DFT-PBE predicts that FeCu2PdN in P4/mmm has a V/N of 12 Å3/atom.
WC predicts that a neutral S interstitial in CdHgS2 in P3m1 (36-atom cell, from the pure elements) has a defect formation energy of 1.1 eV.
PBE0 predicts that the Co_Cu defect (site 1 of 2) in kesterite-type Cu2ZnGeTe4 (under +0.8% of biaxial strain in the (001) plane, 25% Co) has a theoretical gap between the highest occupied and lowest unoccupied levels of 0.000 eV, a net magnetic moment of the simulation cell (spin only) of 2 μB and a largest local spin magnetic moment μ_spin of 2.065 μB.
DFT-PBE predicts that ilmenite-type ZnGeO3 in R-3 has an orientationally averaged electronic relative permittivity ε_r,∞ of 4.494, a directionally averaged long-wavelength refractive index of 2.120 and a n_e − n_o of -0.043.
DFT (LDA) gives Te substituting for S (site 1 of 4) in 8H-ZnS in P63mc (1 in 24) (remark: doubtful: it includes the strain energy of another functional's geometry) a substitution energy of 1.5 eV.
HSE06@PBE gives CaCdSn2O6 in R3 a theoretical band gap of 3.4 eV.
r²SCAN+D3(BJ) predicts that a 2D sheet of SnSSe in P63mc (1 layer) has a mean NN distance of 2.627 Å, a geometric thickness (center to center of the outermost atoms) of 3.042 Å and an a of 3.739 Å.
PET-OMat-S (machine-learned potential) gives CdAsTe3 in C2/m (remark: doubtful: it includes the strain energy of another functional's geometry) an E_f of 0.0 eV atom⁻¹.
PBE+D3(BJ) predicts that the Sb_Se defect in NbMoS2Se2 in P-6m2 (1 in 8) has an a of 3.231 Å, a c-axis lattice parameter of 12.75 Å, an avg. dopant–NN distance (3 neighbors) of 2.943 Å and a relative change in mean atomic volume of 0.284 %.
PBE+D3(BJ) gives the (11-20) surface of BeGeAs2 in R3m (7.6 Å film) (remark: doubtful: it includes the strain energy of another functional's geometry) a γ_surf of 1.0 J/m^2.
DFT-PBEsol predicts that the Ca_Sr× defect in SrCaPBr in P4/mmm (32-atom cell) has a theoretical gap between the highest occupied and lowest unoccupied levels of 0.000 eV.
DFT-PBEsol predicts that the (0 0 1) facet of MnP-type PtSi (6.0 Å film) (remark: doubtful: it includes the strain energy of another functional's geometry) has a γ_surf of 1.8 J/m^2.
r²SCAN+rVV10 predicts that the Ru_Sb× defect in Ru3Sb in Pm-3m (32-atom cell, Sb-rich) (remark: doubtful: it includes the strain energy of another functional's geometry) has a defect formation energy of -2.1 eV.
TPSS predicts that the (0001) facet of hexagonal ZnTiO3 (9.4 Å film) has an electron affinity of 3.1 eV.
DFT-PBEsol predicts that the (11-20) surface of ZnSnCTe in R3m (5.7 Å film) has a γ_surf of 0.4 J/m^2.
DFT-PBEsol gives TiSi3O8 in Immm a directionally averaged hole effective mass (harmonic mean) of 1.430 m_0 and an energy relative to the composition-weighted average of TiO2 and SiO2 in their P42/mnm forms of 67.35 meV per atom.
DFT-PBE predicts that half-Heusler LiZnN has an a of 4.925 Å. As measured, LiZnN (F-43m) has a = 4.877 Å (fluorite type).
SevenNet-0 (machine-learned potential) gives TaSb3O8F4 in Fmmm a highest zone-center phonon frequency of the computed cell of 938.4 cm^-1.
revTPSS gives a 2D sheet of ordered In0.5Ga0.5Se an average electron effective mass of 0.18 m_0.
DFT-PBEsol gives the (0 1 0) facet of Ta2O5 in Cmmm (6.6 Å film) (remark: doubtful: it includes the strain energy of another functional's geometry) a γ_surf of 0.9 J/m^2.
DFT-r2SCAN gives the Al_Hf defect (site 1 of 2) in HfSeS in P3m1 (1 in 8) (remark: doubtful) a net magnetic moment of the simulation cell (spin only) of 0.002 μB and a largest local spin magnetic moment μ_spin of 0.000 μB.
DFT-PBE gives the Zn_Na defect in Na2HgO2 in I4/mmm (1 in 10) an a of 3.418 Å, a c-axis lattice parameter of 13.57 Å, an avg. dopant–NN distance (5 neighbors) of 2.171 Å and a relative change in mean atomic volume of -2.401 %.
SCAN gives a 2D sheet of Ga6Te3Se2S (remark: doubtful: it includes the strain energy of another functional's geometry) a mixing energy relative to isostructural Ga2TeSe and Ga2TeS sheets of -1.284 meV per atom.
DFT-PBE gives the (1 1 0) facet of TiCrH in Amm2 (7.5 Å film) (remark: doubtful) a WF of 3.5 eV.